First-principles data

transition-state theory on r2SCAN+rVV10 predicts that the reaction H* + H* → H2(g) (recombinative desorption) at the two atoms of the upper terrace's last dimer (Si-H and Si-H) on stepped Si(001)-2x1:H surface, SB steps, rebonded edge structure (4.73 nm² supercell) (remark: this method missed its lab check on barriers; a bare dimer is flat rather than buckled in some state) has a log10(k/s⁻¹) at 400 °C of -5.6, a log10(k/s⁻¹) at 600 °C of -1.2, a log10(k/s⁻¹) at 800 °C of 1.6 and a log10(k/s⁻¹) at 1000 °C of 3.5.